Simulation summary

Ca1 Fe1 P1 Ru1 Si1 [No. 44] by PET-OMat-S (machine-learned potential) => CaFe2SiP–CaRu2SiP mixing energy (I4mm endmembers as reference) 26.31 meV per atom
Ni8ZnSi2 [Immm] by MACE-MPA-0 (machine-learned potential) (remark: without LO-TO splitting) => top zone-centre optical mode 355 cm^-1
Al1 Hf1 Rh4 Zn2 [No. 123], germanium at the aluminum position, sublattice concentration 1/4 by DFT-r2SCAN => DOS within ~0.4 eV of EF 0.204 states/eV per atom
F6 Ga1 In2 Na1 [No. 225], neutral antisite gallium on the sodium sublattice, 40-atom host supercell, chemical potentials taken from the elemental phases by PET-OMat-S (machine-learned potential) => ΔEf 3.06 eV
Sr3Fe2PbO9 [P-3m1] by DFT-HSE06 => magnetization M 0.53 μB per atom
C2 S1 Si1 Ti4 [No. 187], (11-20) face, film 4.6 angstroms in thickness by DFT-r2SCAN => DOS within ~0.2 eV of EF 0.418 states/eV per atom
Mo1 O6 Ti1 V1 [No. 102], (100) face, film 7.0 angstroms in thickness by DFT-r2SCAN => maximum spin magnetic moment on a single atom 1.552 μ_B
Ge6 Nb1 Ti2 [No. 21], (001) face, film 20.2 angstroms in thickness by r2SCAN+D3(BJ) => DOS within ~0.2 eV of EF 0.510 states/eV per atom
La1 P1 Pd2 Sb1 [No. 129], (100) face, film 8.9 angstroms in thickness by DFT (LDA) (remark: doubtful: it includes the strain energy of another functional's geometry) => surface energy per unit area 1.16 J/m2
Al1 Co1 Cu6 [No. 47], gallium at the cobalt position, sublattice concentration 1/4 by BEEF-vdW => DOS within ~0.4 eV of EF 0.465 states/eV per atom, spin polarization near EF -12.05 %, total spin moment ms of the cell 1.752 μ_B, maximum spin magnetic moment on a single atom 1.491 μ_B
FeB-type YCu by optB88-vdW => DOS within ~0.4 eV of EF 0.797 states/eV per atom
CoNiCu3Al5 [P4mm], (110) surface, 6.2 Å film by PET-OMat-S (machine-learned potential) => surface energy per unit area 1.28 J/m2
B5N3As2 [Cm], Si substituting for As (site 1 of 2), 1 in 6 by DFT-HSE06 (remark: doubtful: it includes the strain energy of another functional's geometry) => energy of substitution -0.47 eV
Co5 Nb1 Ru1 W1 [No. 25], neutral vacancy on the tungsten sublattice, cell size N_atoms = 32 by HSE12 => DOS within ~0.4 eV of EF 0.363 states/eV per atom
Cu3 O2 Se2 Sr2 [No. 139], neutral vacancy on the strontium sublattice, 36-atom host supercell, chemical potentials taken from the elemental phases by DFT-PBEsol (remark: doubtful: a missing or small moment may come from starting with too little spin, or none) => ΔEf 5.20 eV
Sb2 Ta1 Ti5 [No. 115], neutral vacancy on the antimony sublattice, 32-atom host supercell, chemical potentials taken from the elemental phases by r2SCAN+SOC (remark: doubtful: it includes the strain energy of another functional's geometry) => ΔEf 4.49 eV
Ge1 Rh2 Si1 Sr1 [No. 107], neutral vacancy on the rhodium sublattice, 25-atom host supercell, chemical potentials taken from the elemental phases by OFR2 (remark: doubtful: it includes the strain energy of another functional's geometry) => ΔEf 2.29 eV
As1 Ba2 N1 Zn1 [No. 11], neutral interstitial arsenic, cell size N_atoms = 30 by r2SCAN+D4 => computed largest gap near EF 0.995 eV, computed gap between the highest occupied and lowest unoccupied levels 0.000 eV
C1 Fe1 La1 N1 [No. 129] by DFT-r2SCAN => formation energy from the elements -0.52 eV per atom
Au2 Ga2 Y1 [No. 139], (100) face, film 7.9 angstroms in thickness by optB86b-vdW => DOS within ~0.2 eV of EF 0.602 states/eV per atom
Ni1 Ru4 Y5 [No. 123], (110) face, film 7.1 angstroms in thickness by OFR2 => computed E_gap 0.00 eV
Au5 Sc1 Y4 [No. 123], (110) face, film 7.4 angstroms in thickness by DFT-HSE06 => computed E_gap 0.00 eV
Au1 Ir1 V6 [No. 200], neutral vacancy on the gold sublattice, cell size N_atoms = 32 by DFT-PBEsol => DOS within ~0.4 eV of EF 1.121 states/eV per atom
Ag8 Cu1 [No. 12], (100) face, film 8.7 angstroms in thickness by WC => surface energy per unit area 1.31 J/m2